Within DFT-r2SCAN, A15 Cr3Ir is found to have a zz component of the Cr electric-field-gradient tensor in its principal axis system of 3.11 ×10²¹ V/m², an EFG asymmetry (Cr) of 0.00, a Cr NQCC (absolute value) of 11.3 MHz and a highest NQR transition frequency for Cr of 5.63 MHz.
Within DFT-r2SCAN, Tm3Co2Ge4 in #12 is found to have a zz component of the Co electric-field-gradient tensor in its principal axis system of 4.69 ×10²¹ V/m², an EFG asymmetry (Co) of 0.96, a Co NQCC (absolute value) of 47.6 MHz and a highest NQR transition frequency for Co of 9.18 MHz.